CdHg3S3Te (R3m)
functional: N12
G_VRH: 15.87 GPa
isotropic Young's modulus in the Voigt–Reuss–Hill (VRH) scheme: 43.03 GPa
C11: 74.87 GPa
C12: 38.20 GPa
C13: 35.09 GPa
C33: 82.02 GPa